Computed values

Within r2SCAN, Co16Si15P in Fm-3m is found to have a net moment of 0.46 μB/atom.

HfGe$_{2}$O$_{6}$ in C2/c was studied in r2SCAN, where its net moment equals 0.00 μB/atom.

Within r²SCAN+rVV10, KPbBi in Imm2 is found to have a net moment of 0.00 μB/atom.

La$_{3}$Ga$_{4}$Ge$_{4}$ in Immm was studied in r²SCAN+rVV10, where its net moment equals 0.00 μB/atom.

Within r²SCANh, Sr$_{15}$ZnIn$_{16}$O$_{40}$ in P1 is found to have a net moment of 0.00 μB/atom.

GeSi$_{2}$O$_{6}$ in C2 was studied in HSE06, where its net moment equals 0.00 μB/atom.

La$_{5}$Tl$_{2}$Bi$_{2}$ in Cmce was studied in r2SCAN (remark: the magnetic order is undecided), where its net moment equals 0.11 μB/atom.

Within r2SCAN, SrLaMnNbO$_{6}$ in Pc is found to have a net moment of 0.00 μB/atom.

Within r2SCAN, PtBi2 in Pbca is found to have a net moment of 0.00 μB/atom.

Ba$_{2}$Pt$_{2}$In in C2/c was studied in r2SCAN, where its net moment equals 0.00 μB/atom.

Within B3LYP, Pb7PtZr8O24 in P1 is found to have a net moment of 0.00 μB/atom.

Ca$_{3}$Zr$_{4}$V(AsO$_{4}$)$_{8}$ in Fmm2 was studied in B3LYP (remark: the magnetic order is undecided), where its net moment equals 0.06 μB/atom.

Pd5CdP in P4/mmm was studied in r2SCAN, where its net moment equals 0.00 μB/atom.

SrZr$_{2}$Rh$_{3}$ in P4/mmm was studied in r2SCAN, where its net moment equals 0.00 μB/atom.

Within r2SCAN, ZrTiN$_{2}$ in P4/mmm is found to have a net moment of 0.00 μB/atom.

Pd3Tl2SeS in R3m was studied in r2SCAN, where its net moment equals 0.00 μB/atom.